DFT results

HSE06 on r2SCAN geometries run on a-In–Ga–Zn–O with cation ratio In:Ga:Zn = 2:3:1, O atom (bonded to 1 In and 2 Ga; 3.03 Å from the defect) at interstitial H (charge -1; as H on metal; nearest metals Zn at 1.6 Å, Zn at 1.8 Å, In at 2.6 Å, Ga at 3.1 Å and Ga at 3.4 Å) (remark: such values missed their lab check; a learned potential made the glass; usually not the lowest form at this charge; includes a lasting rearrangement of the glass) finished: C_Q(¹⁷O) = 4.50 MHz
r2SCAN with semicore states run on a-In–Ga–Zn–O with cation ratio In:Ga:Zn = 3:2:1, O atom (bonded to 2 In and 1 Ga at 1.81 to 2.13 Å), defect-free, quenched sample 3 (remark: such values missed their lab check; a learned potential made the glass) finished: C_Q(¹⁷O) = 4.92 MHz
r2SCAN with semicore states run on a-In–Ga–Zn–O with cation ratio In:Ga:Zn = 1:1:2, O atom (bonded to 4 Zn at 1.95 to 2.03 Å), defect-free, quenched sample 8 (remark: such values missed their lab check; a learned potential made the glass) finished: C_Q(¹⁷O) = -1.82 MHz
LAK on r2SCAN geometries run on amorphous Ga-Zn oxide (Ga:Zn = 2:1), O atom (bonded to 2 Ga and 1 Zn at 1.83 to 2.03 Å), defect-free, quenched sample 4 (remark: such values missed their lab check; a learned potential made the glass; the sign means little, as η is near 1) finished: C_Q(¹⁷O) = 3.74 MHz